{"formula": "reaction Ni(CH2CHCH2)Cp(g) + 3/2 Si2H6(g) → NiSi2(s) + CpH(g) + SiH3CH2CHCH2(g) + 5/2 H2(g)", "xc": "CCSD(T) with measured sublimation enthalpies and rev-vdW-DF2's formation energy of the solid", "reaction enthalpy at 298 K [eV]": -2.18}
{"formula": "diamond (carbon)", "case": "substitutional Nb (Nb_C), charge -1, spin 1, about Td symmetry, nucleus: Nb with 12 C at 1.90 to 2.59 Å, part of the defect and with the most spin", "xc": "r2SCAN on HSE06 geometries", "remark": "transition-metal guests' couplings missed their lab check; the orbital term is left out, and may be large; in a test radical the isotropic part was over 25% off the all-electron value", "dipolar ⁹³Nb hyperfine coupling T (A∥ = A_iso + 2T) [MHz]": 0.00}
{"formula": "CH3CH(CH3)NCCH2 on η2-CuAl(001) with mixed Al/Cu termination (cell axes ordered b < c < a)", "xc": "rev-vdW-DF2", "remark": "this method missed its lab check on binding energies", "ΔG of adsorption at 200 °C and a pressure of 10 Pa, harmonic adsorbate model [eV]": -1.19, "ΔG of adsorption at 300 °C and a pressure of 10 Pa, harmonic adsorbate model [eV]": -0.88, "ΔG of adsorption at 400 °C and a pressure of 10 Pa, harmonic adsorbate model [eV]": -0.58}
{"formula": "protolysis of Ti(CH3CH(CH3)O)4 by N2H4 in the gas phase, giving Ti(CH3CH(CH3)O)3(NH2NH) and CH3CH(CH3)OH", "xc": "PW6B95-D3(BJ)//ωB97X-D3(BJ)", "remark": "the same calculation in ωB97M-V missed its lab check on transition metals' reaction enthalpies", "Δ_rH(298 K) [kJ mol⁻¹]": 45.0}